Compound & Functional & Remark & Result \\
\hline
a single Mo adatom on Cu(111) with Ta in a quarter of its top layer & RPBE & not checked against measurements; the adatom is metastable, as it's lower once it enters or rearranges the surface; the adatom is partly embedded, or the surface buckles under it; functionals disagree on its spin; the added element's arrangement is assumed & lowest hopping diffusion barrier 0.357 eV; exchange diffusion barrier with a surface atom 0.669 eV \\
single Ru adatom on Ru(0001), with a full layer of H in fcc hollows & RPBE & the same calculation in r2SCAN+rVV10 missed its lab check on barriers; the adatom is metastable, as it's lower once it enters or rearranges the surface; it has partly or wholly broken a bond of the surface; functionals disagree on its spin & lowest hopping diffusion barrier 0.388 eV \\